In$_{4}$S$_{2}$SeTe (#156) by PET-OMAD-S+D3(BJ) (machine-learned potential) -> heat of formation -0.42 eV per atom
PdSi$_{2}$Ti (#31), uniaxial strain ε = +1% along [100] by PET-MAD-S 1.6 (machine-learned potential) -> E$_{strain}$ 0.535 meV atom⁻¹, tension-positive uniaxial stress 1.197 GPa
γ-Ge3N4 (Fd-3m) by PET-MAD-S 1.6 (machine-learned potential) -> average volume per atom 9.9 Å^3/atom
Bi$_{2}$Cl$_{8}$Mg$_{3}$S$_{2}$ (#12) by r2SCAN+rVV10 -> average volume per atom 24.2 Å^3/atom